DFT results

PBEsol predicts that W substituting for Ta in TaNi9Sb2 [P4/mmm] (1 in 4) has a substitutional energy of 1.4 eV.
HISS gives palladium substituting for platinum in L12 Fe₃Pt [Pm-3m, cubic] (1 out of 8) (remark: doubtful: the cells may be in different spin or electronic states, so their differences needn't come from the stated change) a N(E) within ~0.4 eV of EF of 0.168 states/eV per atom, a spin polarisation near the Fermi level of -7.56 %, a M_tot per cell of 76.96 μ_B and a largest on-site spin moment of 3.256 μ_B.
rVV10 gives a neutral Mo vacancy (next to 3 Se and 3 Te) in TaMoSe2Te2 [P3m1] (36-atom cell) an average outward displacement of the defect's nearest neighbors of 0.003 Å and a displacement d_max of the most displaced host atom of 0.214 Å.
LAK predicts that tungsten substituting for niobium (16-fold site) in Be₃Nb [R-3m, rhombohedral] (1 out of 12) (remark: doubtful: the average over energy may be far from the value at the Fermi level itself, and can even change the other way) has a N(E) within ~0.4 eV of EF of 0.252 states/eV per atom.
r²SCAN+rVV10 predicts that iron substituting for aluminum in monoclinic AlNbO₄ [C2/m, monoclinic] (dopant: Fe, 12.5%) has a M_tot per cell of 5 μ_B and a largest on-site spin moment of 3.989 μ_B.
LDA predicts that ikunolite (Bi4S3) [R-3m] has a N(E) within ~0.4 eV of EF of 0.190 states/eV per atom.
r²SCAN+rVV10 predicts that manganese substituting for titanium (6-fold site) in Ti₃Ni₄Si₄ [C2/m, monoclinic] (1 out of 9) (remark: doubtful: the moment doesn't fit the electron count, so bands are partly filled on this k-mesh) has a M_tot per cell of 3.344 μ_B and a largest on-site spin moment of 3.679 μ_B.
HSE06 gives the (10-10) face of Ta₂PdAl₃ [P6₃/mmc, hexagonal] (13.4 Å thick film) a vacuum work function of 4.3 eV.
r²SCAN-L predicts that gallium substituting for silicon in La₂Ni₂GeSi [P4mm, tetragonal] (1 out of 4) (remark: doubtful: it includes the strain energy of another functional's geometry) has a substitutional energy of 0.3 eV.
BEEF-vdW gives a neutral O interstitial in MgSc2MoO6 [R3] (40-atom cell) a M_tot per cell of 6 μ_B and a largest on-site spin moment of 1.496 μ_B.
PET-OMAD-S (machine-learned potential) predicts that indium substituting for silicon (site 3 of 3) in Nb₅Si₃ [Fmmm, orthorhombic] (1 out of 12) has a substitutional energy of 3.1 eV.
r2SCAN gives a neutral selenium vacancy in Sc₄Sb₃Se [Pmm2, orthorhombic] (calculated in a cell of 32 atoms) a N(E) within ~0.4 eV of EF of 0.435 states/eV per atom.